First-principles data

1. Ta2NbMoC3 [R3m]: PBEsol electronic DOS in a window of about ±0.2 eV centered on the Fermi energy 0.443 states/eV per atom, G_Hill 154.9 GPa, aggregate Young's modulus Y (VRH) 395.8 GPa, second-order elastic constant C11 513.1 GPa, second-order elastic constant C12 182.2 GPa, second-order elastic constant C13 189.9 GPa